compound & system & theory & carbon-13 contact hyperfine coupling [MHz] & anisotropic ¹³C HFC A_aniso (A∥ = A_iso + 2A_aniso) [MHz] & Voronoi atomic spin population ρ [electrons] \\
\hline
diamond (carbon) & C_i–C_i pair, charge -1, spin 1/2, about C1 symmetry, nucleus: C with 4 C at 1.49 to 1.58 Å, 4.11 Å from the atom with the most spin & PBEsol on HSE06 geometries & 51.0 & 3.60 & 0.036 \\